Calculated properties

Within PBEsol, ZrSi3C2Ge2 in #25 is found to have a D(E) averaged from about 0.2 eV below to about 0.2 eV above EF of 0.352 states/eV per atom.
Within LDA (VWN), Nb2VRe in #10 (-1% uniaxial strain along [010]) is found to have a D(E) averaged from about 0.2 eV below to about 0.2 eV above EF of 0.735 states/eV per atom and a Fermi velocity averaged over the Fermi surface of 5.240 10⁵ m/s.
Within LDA, Mg4Sb2Se in #123 (on the lattice of Mg4As2Se) is found to have a D(E) averaged from about 0.2 eV below to about 0.2 eV above EF of 0.346 states/eV per atom.
Within MS2, InGa3N2As2 in #6 is found to have a D(E) averaged from about 0.2 eV below to about 0.2 eV above EF of 0.111 states/eV per atom.
Within r2SCAN+rVV10, CuZn2O3 in I-4m2 is found to have a D(E) averaged from about 0.2 eV below to about 0.2 eV above EF of 0.348 states/eV per atom, a spin polarization near EF of -97.33 % and a maximum local spin moment of 0.610 Bohr magnetons.
Within PBE, Pt4Ni2Ge2Si in #38 is found to have a D(E) averaged from about 0.2 eV below to about 0.2 eV above EF of 0.239 states/eV per atom.
simple hexagonal Sn was studied in PBE, where its D(E) averaged from about 0.2 eV below to about 0.2 eV above EF equals 0.488 states/eV per atom and its Fermi velocity averaged over the Fermi surface equals 14.22 10⁵ m/s.
Within PBEsol, PtPd3Ni2Si3 in #38 is found to have a D(E) averaged from about 0.2 eV below to about 0.2 eV above EF of 0.217 states/eV per atom.
Fe2Co3Pd3 in #99 (on the lattice of Fe2Co3Ni3) was studied in PBEsol (remark: doubtful), where its D(E) averaged from about 0.2 eV below to about 0.2 eV above EF equals 0.689 states/eV per atom and its spin polarization near EF equals -36.96 %.
Within PBE, TiNb2Mo5 in #8 (-0.8% biaxial strain in the (001) plane) is found to have a D(E) averaged from about 0.2 eV below to about 0.2 eV above EF of 0.679 states/eV per atom, an elastic strain energy of 2.634 meV atom⁻¹ and a mean in-plane normal stress in the tension-positive convention of -2.920 GPa.
Within GFN1-xTB (tight binding), B2NAs in C2/m is found to have a D(E) averaged from about 0.2 eV below to about 0.2 eV above EF of 0.118 states/eV per atom.
LiZn4PBi2 in P4/mmm was studied in PBEsol (remark: doubtful), where its D(E) averaged from about 0.2 eV below to about 0.2 eV above EF equals 0.147 states/eV per atom.
Within rev-vdW-DF2, HfFeGe in #189 (-3% biaxial strain in the (10-10) plane) is found to have a D(E) averaged from about 0.2 eV below to about 0.2 eV above EF of 0.552 states/eV per atom.
Within vdW-DF, HfTaC2 in #115 (-1% biaxial strain in the (100) plane) is found to have a D(E) averaged from about 0.2 eV below to about 0.2 eV above EF of 0.345 states/eV per atom, a Fermi velocity averaged over the Fermi surface of 5.768 10⁵ m/s, an elastic strain energy of 2.785 meV atom⁻¹ and a mean in-plane normal stress in the tension-positive convention of -2.908 GPa.
Within r2SCAN, Ta2NbC3 in P-6 (on the lattice of Ta2NbN3) is found to have a D(E) averaged from about 0.2 eV below to about 0.2 eV above EF of 0.634 states/eV per atom.
Within PBE, Ni3Pd in #187 is found to have a D(E) averaged from about 0.2 eV below to about 0.2 eV above EF of 2.129 states/eV per atom, a Fermi velocity averaged over the Fermi surface of 1.859 10⁵ m/s, a spin polarization near EF of -81.62 %, a maximum local spin moment of 0.733 Bohr magnetons, a Drude ħω_p (rms average over x, y and z) of 5.854 eV and a Drude ħω_p (ab-plane component) of 5.958 eV.